According to DFT (PBEsol), the (001) surface plane of β-cobalt (8.7 Å film) has a ⟨dNN⟩ of 2.426 Å, a height difference between the highest and lowest nuclei in the film of 6.864 Å and a shortest nearest-neighbor distance of 2.418 Å.